Simulation summary

Task: estimate the r²SCAN result for CuZnS2 (space group R3m).
Answer: width of the clear window above the lowest plasmon 2.17 eV, width of the hyperbolic range of photon energy 0.00 eV, chroma C* 42, lightness L* 31, redness a* 42 and yellowness b* -3